Simulation summary

Crystal & Space group & System & experiment & Theory & Remark & Formation energy [eV/atom] \\
\hline
monoclinic Ga₃Al₃As₄P₂ & No. 8 & - & - & DFT-PBEsol & - & -0.4 \\
tetragonal Fe₂PCl & No. 99 & - & - & rev-vdW-DF2 & doubtful & -0.1 \\
Al4MgZnO8 & F-43m & - & - & PBE+D3 & - & -2.9 \\
orthorhombic HfO₂ (hafnium dioxide) & No. 29 & - & HfO2 (phase not stated): formation enthalpy = -271.5 kcal/mol (298 K) & DFT-PBE & - & -3.5 \\
trigonal GaIn₂Te₂Se & No. 156 & - & - & revPBE & doubtful: it includes the strain energy of another functional's geometry & -0.3 \\
tetragonal BaCa₂NBi & No. 123 & - & - & PBE+D4 & - & -0.9 \\
monoclinic Sn₂GeSi₃N₈ & No. 6 & - & - & PET-OMAD-S (machine-learned potential) & - & -0.5 \\
cubic Ag₃Ta & No. 221 & - & - & DFT-PBEsol & doubtful: it includes the strain energy of another functional's geometry & 0.6 \\
trigonal Nb₂MgPb₂SrO₉ & No. 164 & - & - & DFT-PBE & - & -2.4 \\
monoclinic SnSSe & No. 11 & isolated sheet, thickness 1 layer & - & PET-OMat-S+D3(BJ) (machine-learned potential) & - & -0.4 \\
monoclinic CoGe & C2/m & - & - & DFT-PBEsol & doubtful: it includes the strain energy of another functional's geometry & -0.2 \\
monoclinic Ti₂GeSi₃ & No. 5 & - & - & SevenNet-0 (machine-learned potential) & - & -0.5 \\
trigonal Zr₃HfCN₃ & No. 156 & - & - & LAK & doubtful: it includes the strain energy of another functional's geometry & -1.5 \\
monoclinic Sn₂Ge₆TeSSe₆ & No. 8 & - & - & PBE+rVV10L & doubtful: it includes the strain energy of another functional's geometry & -0.3 \\
orthorhombic Pb₄SSe₂Te & No. 47 & - & - & DFT-PBE & - & -0.5 \\
orthorhombic Cr₂VCs₃F₁₂ & No. 38 & - & - & DFT-r2SCAN & doubtful: it includes the strain energy of another functional's geometry & -3.2 \\